First-principles data

AlIn3P2AsSb (No. 8) | PBEsol | alloy formation enthalpy from the Pm parent compounds In4P2AsSb and Al4P2AsSb 8.229 meV per atom